{"compound": "clean (111) surface of copper", "system": "bis(ethylcyclopentadienyl)ruthenium adsorbed on a full inhibitor layer of thiophene (bound by thiophene → C4H3S* + ½ H2; 4.7 per nm²), supercell area of 1.48 nm²", "method": "r²SCAN+rVV10", "remark": "not checked against measurements", "adsorption energy of the intact molecule, negative when bound [eV]": -0.84}
{"compound": "clean (0001) surface of ruthenium", "system": "triethylaluminium adsorbed on a full inhibitor layer of butanethiol (bound by BuSH → C4H9S* + ½ H2; 5.7 per nm²), less one molecule per cell,, supercell area of 1.57 nm²", "method": "rev-vdW-DF2//r²SCAN+rVV10", "remark": "not checked against measurements", "adsorption energy of the intact molecule, negative when bound [eV]": -0.45}